Calculated properties

Crystal	System	Method	Remark	Initial-state O 1s binding-energy shift (relative to its element's mean in the defect-free film) [eV]	Initial-state O 1s binding-energy shift (relative to the same atom without the defect) [eV]
amorphous InGaZnO4 of low density (5.53 g/cm³)	O atom (bonded to 2 In and 1 Ga; 3.71 Å from the defect) at interstitial H (charge -1; as a hydroxyl; nearest metals In at 2.5 Å, In at 2.7 Å, Zn at 2.7 Å, In at 2.7 Å and In at 2.9 Å)	r²SCAN	not checked against measurements; a learned potential made the glass; metals trap two of the electrons, and in HSE06 such forms are almost never as stable as charge +1; includes a lasting rearrangement of the glass; without the cell's charged background, about 0.2 eV higher per unit of positive charge; with the core hole its sign may differ	-0.46	-0.18